TiPd2Al3 in P4/mmm, No. 123
functional: r2SCAN meta-GGA
lightness (L*): 78
colour parameter a*: -1
CIE b*: 10
metric chroma C*_ab: 10

Hf2Cu3Ga in Fmmm, No. 69
functional: r2SCAN meta-GGA
lightness (L*): 78
colour parameter a*: -1
CIE b*: 10
metric chroma C*_ab: 10

Zr6CoAs2 in P-62m, No. 189
functional: r2SCAN meta-GGA
lightness (L*): 78
colour parameter a*: -2
CIE b*: 4
metric chroma C*_ab: 4

Ti4RhIr3 in I4/mmm, No. 139
functional: r2SCAN meta-GGA
lightness (L*): 79
colour parameter a*: -1
CIE b*: 1
metric chroma C*_ab: 2